Calculated properties

Cd2SSe in P-4m2, +4.5% biaxial strain in the (110) plane | B3LYP | calculated lowest direct bandgap: 1.640 eV
BaGaAs in P3m1 | HSE12s | calculated lowest direct bandgap: 0.948 eV
Pb3SnO6 in R-3, +2% uniaxial strain along [11-20], other dimensions held | DFT (r2SCAN) | calculated lowest direct bandgap: 1.625 eV
ordered YSc0.5In0.5N2 in P4/mmm, +3% biaxial strain in the (001) plane | hybrid DFT (HSE06) | calculated lowest direct bandgap: 0.532 eV | ΔE vs. the undeformed cell: 24.75 meV atom⁻¹ | mean in-plane stress σ∥ (positive = tensile): 9.398 GPa